DFT results

Crystal; Space group; Case; Method; Result
Al5PSb4; R3m; at 3 GPa; LAK; atomic volume 27.3 Å³/atom
cubic CuGaAl; F4̄3m; -; SevenNet-0 (machine-learned potential); E_f -0.14 eV atom⁻¹
monoclinic ordered BeSiP₀.₅Sb₁.₅; C2; -; r2SCAN+D4; atomic volume 22.2 Å³/atom
Sr2BiSbO6; R-3; -; HSE06; theoretical bandgap energy 3.37 eV